We ran ωB97M-V//ωB97X-D3(BJ) on the gas-phase dissociative ionization e⁻ + TaCl4(NEtMe) → TaCl4 + NEtMe⁺ (rearranged) + 2 e⁻ (remark: not checked against measurements) and found that its thermodynamic threshold energy at 0 K is 8.36 eV. We ran transition-state theory with Eckart tunneling on r²SCAN-D4//ωB97X-D3(BJ) on the gas-phase abstraction PtCl2(CO)2 + SiCl3 → PtCl(CO)2 + SiCl4 (remark: not checked against measurements; overstated, as the saddle lies below the reactants; strong spin-orbit coupling is left out) and found that its decadic logarithm of the reaction rate constant in cm³ per molecule per second at 100 °C in the high-pressure limit is -11.4, its decadic logarithm of the reaction rate constant in cm³ per molecule per second at 200 °C in the high-pressure limit is -12.2, its decadic logarithm of the reaction rate constant in cm³ per molecule per second at 300 °C in the high-pressure limit is -12.7 and its decadic logarithm of the reaction rate constant in cm³ per molecule per second at 400 °C in the high-pressure limit is -13.0. We ran r2SCAN meta-GGA on nitrogen substituting for oxygen in amorphous indium gallium zinc oxide (In:Ga:Zn = 1:1:2) (original O-site coordination: 1 Zn + 3 In at 1.97, 2.12, 2.17 and 2.30 Å, respectively) (remark: a learned potential made the glass; not checked against measurements, and a related check on crystals missed; one site in one model) and found that its (+/-) CTL above the VBM is 0.59 eV. We ran scalar-relativistic CCSD(T) on a single gas-phase pair of neutral Si and Tl atoms (lowest-energy state found, zero impact parameter, as a function of c.m. collision energy) (remark: not checked against measurements) and found that its distance of closest approach at 300 eV is 0.833 angstrom and its distance of closest approach at 1000 eV is 0.587 angstrom. We ran HSE06 (partly with r²SCAN force constants) + T-matrix on a ruthenium dopant on a carbon site (Ru_C) in zinc-blende SiC (neutral charge state) (remark: not checked against measurements; from a small supercell, whose images affect the defect strongly) and found that its resonance frequency for phonon scattering is 3.1 THz. We ran detailed balance with unit sticking on rev-vdW-DF2 on TaBr5 adsorbed on Si-terminated TaSi2(10-12) (remark: this method missed its lab check on binding energies; some starts fell apart, so it may be short-lived) and found that its log10 of the desorption rate constant in s⁻¹ at 200 °C is -4.1, its log10 of the desorption rate constant in s⁻¹ at 300 °C is -0.3 and its log10 of the desorption rate constant in s⁻¹ at 400 °C is 2.4. When a bilayer of MoSSe (S-Mo-Se from the bottom) on WSe2 in AbA AbA stacking (sites lettered from the bottom, anions in capitals, strained to a common lattice) is calculated with optB86b-vdW (remark: not checked against measurements), the electrostatic potential difference (vacuum above minus vacuum below) is 660.8 mV. When a free-standing (001) slab of polar orthorhombic (Pca21) ZrO2 with 6 cation layers (polar c axis, 1 O replaced by 2 Cl apiece on each surface per 27 Å² cell, faces labeled by the as-cut polarization) is calculated with one-shot HSE06 on r²SCAN+rVV10 orbitals and geometries (remark: not checked against measurements), the bulk energy of the parent phase with respect to monoclinic P21/c bulk is 62.4 meV per cation.